We ran r²SCAN+rVV10 on AuBa4I2Ir (P2/m, #10) and found that its states at Fermi level with spin-orbit coupling is 0.73 per eV per atom.

We ran DFT (r2SCAN) on aluminate sodalite Al6Ca4O12S and found that its electrons per atom (filled shells, Al 3p) is 0.7, its band centre from the valence band top (filled shells, Al 3p) is -3.20 eV, its electrons per atom (filled shells, O 2p) is 5.3, its band centre from the valence band top (filled shells, O 2p) is -2.28 eV, its electrons per atom (filled shells, S 3p) is 5.4 and its band centre from the valence band top (filled shells, S 3p) is -0.02 eV.